Formula & Space group & Case & Theory & Remark & ²⁹Si A-tensor principal component of least magnitude [MHz] & Intermediate-magnitude principal value of the ²⁹Si hyperfine tensor [MHz] & ²⁹Si principal hyperfine coupling constant of largest magnitude [MHz] \\
\hline
diamond cubic Si & Fd-3m & interstitial Ru, charge -1, spin 1/2, about D2d symmetry, nucleus: Si with 4 Si at 2.35 to 2.36 Å, 5.94 Å from the atom with the most spin, mean of 4 alike & HSE & the isotropic part lacks core polarization & 5.18 & 5.83 & 6.21 \\